DFT results

HSE run on rutile tin(IV) oxide (space group P4_2/mnm, No. 136), P_i, each chemical potential set to the energy per atom of the pure element (remark: a lower state may be missing; not checked against measurements) finished: E_form at the VBM (q = +3) = -5.08 eV
r2SCAN with HSE06 band edges run on monoclinic Al3YN4 (space group Cm, No. 8), Ru_Y, ordered alloy, at the chemical-potential limit that minimizes the defect formation energy, μ_Ru = 0 eV and μ_Y = -2.89 eV referenced to the elements (remark: the host itself is unstable; the chemical potentials are unsure; the defect may not keep this charge in a larger cell; an unsure finite-size correction; not checked against measurements) finished: E_form at the VBM (q = +4) = -1.93 eV
r2SCAN+rVV10 with HSE06 band edges run on cubic AlIn3As4 (space group P-43m, No. 215), O_As, ordered alloy, at the chemical-potential limit that minimizes the defect formation energy, μ_O = -5.29 eV and μ_As = -0.72 eV referenced to the elements (remark: not checked against measurements) finished: E_form at the VBM (q = +1) = 2.80 eV, E_form at the VBM (q = 0) = 3.61 eV, E_form at the VBM (q = -1) = 4.30 eV, E_form at the VBM (q = -2) = 6.18 eV, formation energy (EF = Eg/2) = 3.32 eV
r2SCAN with HSE06 band edges run on zinc-blende BP (space group F-43m), Ti on B's site, in the growth that favours it most, with chemical potentials relative to the elements of -2.24 eV for Ti and -0.56 eV for B (remark: not converged with the cell's size; not checked against measurements) finished: E_form at the VBM (q = +1) = 4.42 eV, E_form at the VBM (q = -1) = 8.31 eV, formation energy (EF = Eg/2) = 5.40 eV